Calculated properties

LaPt2GaGe in #107 by GGA-PBEsol → formation energy per atom -0.9 eV per atom